Simulation summary

With PBEsol, we obtain for Al5P2As3 (space group I-4m2) a static dielectric constant ε0 of 11.1.
With PBE+rVV10L, we obtain for Cd₅HgS₃Se₃ (space group No. 6) a computed VBM–CBM gap of 0.33 eV.
Calculations on the C54 TiGe₂(010) surface (space group No. 70) (8.7 Å thin film) with PBE yield an average DOS within approximately ±0.2 eV of the Fermi level of 0.552 states/eV per atom.
With optB86b-vdW, we obtain for the (010) surface of PdNiGe2 (space group Pmn21) (11.2 Å film) an average DOS within approximately ±0.2 eV of the Fermi level of 0.439 states/eV per atom.